BeS (#136), for T = 300 K | r²SCAN | median phonon MFP for thermal transport: 99 nm | median heat-carrier speed: 4.3 km/s | median heat-carrier lifetime: 23 ps
FeB-type YPt | r²SCAN | relative volume increase due to zero-point motion: 0.26 % of volume | equilibrium volume at 300 K: 22.27 Å^3/atom | ρ(300 K): 10.59 g/cm3 | static bulk modulus B$_0$: 108 GPa | 0 K bulk modulus: 108 GPa | 300 K bulk modulus: 105 GPa
GeSe2 (Ibam), holes | HSE06 with spin–orbit coupling | maximum S²σ/τ at 300 K: 15 ×10¹⁰ W/(m K² s) | maximum S²σ/τ at 600 K: 31 ×10¹⁰ W/(m K² s) | maximum S²σ/τ at 900 K: 41 ×10¹⁰ W/(m K² s)
HgBeSe$_2$ (#122) | r²SCAN | phonon cut-off frequency ν$_{max}$: 496 cm⁻¹ | highest LO phonon frequency at Γ: 496 cm⁻¹ | DOS-weighted average phonon frequency ω$_{av}$: 203 cm⁻¹ | Debye temperature Θ$_D$ based on the mean phonon frequency ⟨ω⟩: 389 K | largest phonon DOS gap: 210 cm⁻¹ | zero-point vibrational energy: 37.7 meV/atom
elpasolite-type (NH$_4$)$_2$NaAlF$_6$, holes | r²SCAN with spin–orbit coupling (remark: The holes are so heavy that they may hop rather than move in bands, which the calculation assumes) | S at carrier concentration 1e+18 cm⁻³ and T = 600 K: 887 μV/K | S at carrier concentration 1e+19 cm⁻³ and T = 600 K: 689 μV/K | S at carrier concentration 1e+20 cm⁻³ and T = 600 K: 490 μV/K | S at carrier concentration 1e+21 cm⁻³ and T = 600 K: 291 μV/K
NbO (#221) | r²SCAN | energy of the highest-frequency phonon mode: 78 meV
Sr2GeSe4 (Ama2) | r²SCAN+rVV10 | ΔE$_f$: -1.51 eV/atom
Zn$_3$Al$_2$S$_6$ (#146), conduction-band electrons | r²SCAN with spin–orbit coupling | (PF/τ)_max (300 K, abs(S) ≥ 100 μV/K): 2.0 ×10¹⁰ W/(m K² s) | (PF/τ)_max (600 K, abs(S) ≥ 100 μV/K): 30 ×10¹⁰ W/(m K² s)